Simulation summary

At the r2SCAN shifted to the HSE06 gap level, HoMoO4Cl (C2/m) shows a n_∞ of 1.96, an optical permittivity ε_opt of 3.84, a RI at 589 nm of 2.01, a static electronic birefringence of 0.121, an optical anisotropy Δn (589 nm) of 0.134 and a V-number of 28.
According to r2SCAN meta-GGA, CuAgAuGa (F-43m) has an average Bader volume per Cu atom of 11.9 Å3, an average Bader volume per Ag atom of 16.3 Å3, an average Bader volume per Au atom of 20.1 Å3 and an average Bader volume per Ga atom of 12.9 Å3.
At the r2SCAN meta-GGA level, Ta4NbCr (P4/mmm) shows a NN Ta–Cr separation of 2.72 Å and a NN Ta–Nb separation of 2.83 Å.
According to r2SCAN meta-GGA, SnIn2Au4 (R-3m, No. 166) has an In-site V_zz of -5.54 ×10²¹ V/m², an In quadrupolar asymmetry parameter η_Q of 0.00, a modulus of the indium nuclear quadrupole coupling e²Qq/h of 103 MHz, an In NQR frequency ν_NQR (highest line) of 17.2 MHz, a Sn-site V_zz of -6.86 ×10²¹ V/m² and a Sn quadrupolar asymmetry parameter η_Q of 0.00.
According to r2SCAN meta-GGA, InTi2ScC (P4/mmm, No. 123) has an In 5p PDOS per atom integrated over occupied states of 2.7, an E_F-referenced center of mass of the occupied In 5p partial DOS of -2.26 eV, a C 2p PDOS per atom integrated over occupied states of 3.5 and an E_F-referenced center of mass of the occupied C 2p partial DOS of -3.38 eV.
According to r2SCAN meta-GGA, ordered Zr0.5Ti0.5Pd2 (Cmcm, No. 63) has a Zr-site V_zz of 3.26 ×10²¹ V/m², a Zr quadrupolar asymmetry parameter η_Q of 0.03, a modulus of the zirconium nuclear quadrupole coupling e²Qq/h of 13.9 MHz, a Zr NQR frequency ν_NQR (highest line) of 4.16 MHz, a Ti-site V_zz of -1.96 ×10²¹ V/m² and a Ti quadrupolar asymmetry parameter η_Q of 0.35.
According to r2SCAN meta-GGA, LaPt2Ga2 (P4/nmm) has a resistivity–mean free path product along the worst axis of 36.1 ×10⁻¹⁶ Ω m².
According to r2SCAN meta-GGA, PtRhMoTa (Pmmm, No. 47) has an optical absorption per unit volume of a small spherical particle in water between 400 and 700 nm of 9.2 μm²/μm³ and an optical absorption per unit volume of a small spherical particle in water between 700 and 1350 nm of 4.2 μm²/μm³.